formula & space group & functional & formation energy [eV/atom] \\
\hline
Nb2VSn & Ama2 & DFT-r2SCAN & -0.17 \\
NbAl2 & Cmcm & DFT-r2SCAN & -0.38 \\
BeHI & Cmc2_1 & r2SCAN+rVV10 & -0.39 \\
Rb6HgS4 & P63mc & r2SCAN+rVV10 & -1.16 \\